Computed values

Q: What does DFT-r2SCAN give for Cd_B at the B core of the 30° Shockley partial dislocation in boron arsenide (BAs) [#216] (Burgers vector 1/6⟨112⟩, line along ⟨110⟩, glide plane (111), core structure: glide set, with its core atoms paired along the line, one defect per 13.5 Å of line)?
A: The shortest interatomic distance from Cd in the bulk crystal (charge state -1) is 2.39 Å and the Löwdin charge of Cd in the bulk, charge state -1 is 1.34 e.

Q: What does DFT-r2SCAN give for Cd on Al's site at the P core of the 30° Shockley partial in AlP [F-43m] (Burgers vector 1/6⟨112⟩, line along ⟨110⟩, glide plane (111), core structure: glide set, with its core atoms paired along the line, one defect per 15.5 Å of line)?
A: The shortest interatomic distance from Cd in the bulk crystal (charge state -1) is 2.52 Å and the Löwdin charge of Cd in the bulk, charge state -1 is 1.32 e.